## MgBeSe2 in I-42d, (110) surface, 4.0 Å film
r2SCAN results
γ_surf: 0.41 J m-2

## NaAg3S2 in Fd-3m, neutral S vacancy, 24-atom cell
AM05 results
calculated largest energy gap near the Fermi level: 0.596 eV
calculated energy separation between the highest filled and lowest empty states: 0.596 eV

## Cr5Ge3C in #193
SCAN+rVV10 results
N(E) within ~0.4 eV of EF: 0.655 states/eV per atom
spin polarization P close to the Fermi level: 10.14 %
maximum local spin moment: 2.054 Bohr magnetons

## AgMo5 in #10
LDA results
N(E) within ~0.2 eV of EF: 0.618 states/eV per atom

## Fe2YGe2 in #139
PBEsol+DMFT results
largest screened d-shell local moment in the paramagnetic phase: 0.639 Bohr magnetons
largest instantaneous d-shell magnetic moment: 1.841 Bohr magnetons

## FeNaGe2O6 in #15, (001) surface, 10.5 Å film
HSE06 results
remark: not the ground state
calculated band gap: 1.83 eV

## TaRbCs2S2Se2 in #42
PBEsol results
bulk elastic modulus: 16 GPa

## BN in #216, Mn-on-B substitution, 1 in 27
HSE06 results
remark: doubtful
calculated largest energy gap near the Fermi level: 1.504 eV
expt.: undoped BN (zincblende, F-43m): band gap 6.4 eV (300 K)

## TaHf2Ge2 in #127, neutral Ta-site vacancy, 30-atom cell
r2SCAN results
N(E) within ~0.4 eV of EF: 0.433 states/eV per atom

## Pt2Mo2NbSi6 in #8
optB88-vdW results
N(E) within ~0.4 eV of EF: 0.509 states/eV per atom

## SnTiO4 in #109
HSE06 results
mean atomic volume: 11.2 Å³ per atom

## Y2OS2 in P21/c, Te substituting for S (5-fold site), 1 in 16
HSE06 results
calculated largest energy gap near the Fermi level: 3.139 eV
calculated energy separation between the highest filled and lowest empty states: 3.139 eV

## Al4Cu in #166
HISS results
N(E) within ~0.2 eV of EF: 0.317 states/eV per atom

## Pd9NiSn2 in P4/mmm, Pb substituting for Sn, 1 in 4
WC results
N(E) within ~0.4 eV of EF: 0.999 states/eV per atom
spin polarization P close to the Fermi level: -21.62 %

## Cr6TiHfC4N4 in #2
PBEsol results
remark: doubtful: it relaxed to a cell whose proportions differ from the given one's by over 8%
ΔEf: -0.50 eV per atom

## Ti8SiC3 in #166, Ta-on-Ti substitution (3-fold site), 1 in 16
HSE06 results
N(E) within ~0.4 eV of EF: 0.454 states/eV per atom

## Au2SrP in #119
PBEsol results
ΔEf: -0.66 eV per atom

## Ta7Mo in R-3m
r2SCAN results
N(E) within ~0.2 eV of EF: 1.086 states/eV per atom

## In5PdY3 in #189
PBEsol results
a-axis length: 7.384 Å
c lattice constant: 4.436 Å
calculated density: 7.510 g cm⁻³
mean NN distance: 2.892 Å
mean separation ⟨d⟩ between yttrium and its 11 closest neighbors: 3.287 Å

## Al4Pt2WTi in #25, Zn-on-Al substitution (site 2 of 4), 1 in 16
HSE06 results
N(E) within ~0.4 eV of EF: 0.375 states/eV per atom

## InAgCa2 in #51, (001) surface, 10.5 Å film
WC results
remark: doubtful
N(E) within ~0.2 eV of EF: 0.798 states/eV per atom

## Al4PtNiRu2 in #65
PBEsol results
mean atomic volume: 13.0 Å³ per atom

## Au3CuIn in Pmmn, (001) surface, 15.6 Å film
HSE06 results
vacuum work function: 4.02 eV

## AuPd2RhBa6 in #146
PBEsol results
N(E) within ~0.4 eV of EF: 0.605 states/eV per atom

## Cu2GdO4 in #88, N-on-O substitution, 1 in 16
PBEsol results
ΔE_sub: 3.56 eV

## TiZrN in #12, (001) surface, 4.9 Å film
HSE06 results
remark: doubtful: the average over energy may be far from the value at the Fermi level itself, and can even change the other way
N(E) within ~0.2 eV of EF: 0.369 states/eV per atom

## ZnCd2Se3 in #156, (11-20) surface, 10.5 Å film
HSE06 results
EA: 3.99 eV

## Zn2Pt2Ti in #12, (001) surface, 13.3 Å film
SevenNet-l3i5 (machine-learned potential) results
γ_surf: 1.30 J m-2

## InAl3O6 in #12
HSE06 results
remark: doubtful: the cell and its end members may not have kept one structure
Al2O3–In2O3 mixing energy (P63/mmc endmembers as reference): 93.18 meV atom⁻¹

## Zr6MgN in #2
PBEsol results
N(E) within ~0.4 eV of EF: 0.985 states/eV per atom

## HfTe2 in #166, atomically thin sheet, 2 layers
LDA results
remark: doubtful
vacuum work function: 5.00 eV

## ZnAgHf in #187
PBEsol results
a-axis length: 4.520 Å
c lattice constant: 2.881 Å
calculated density: 11.46 g cm⁻³
mean NN distance: 2.700 Å
closest atom–atom distance: 2.610 Å